[r2SCAN molecular dynamics] Si0.5Ge0.5(100)-(2×1):H surface with one H bonded to each dimer atom, recoil ejection of GeH from the surface, kick 25° from the outward normal at a random open azimuth to the group GeH as a whole, which has 2 Ge-Ge and 1 Ge-Si bonds to the surface and whose Ge lies 1.45 Å below the highest atom, 1.22 nm² cell at 0 K, one trajectory after a recoil of 8.49 eV: atomic-sphere magnetic moment of the GeH group at t = 156.62 fs = 0.35 μB, atomic-sphere magnetic moment of the GeH group at t = 196.4 fs = 0.37 μB
[B3LYP-D4/C-PCM] reaction intermediate for cleavage of the Sc–O bond in Sc(OH)2(H2O)-OSc(OH)2(H2O) (Sc2O3 cluster model) by H3PO4 in aqueous solution, 3 further explicit waters, etchant at 1 mol/L, a path on which the metal first binds the new group; at this point: with the bond whole and a new group other than water on the metal: length of the Sc–O bond to the leaving group = 2.132 angstrom